Compound & Symmetry & System & Theory & VBM depth below vacuum [eV] \\
\hline
(100) KH2N surface & P42/ncm, No. 138 & 5.0 Å thin film & DFT-r2SCAN & 3.6 \\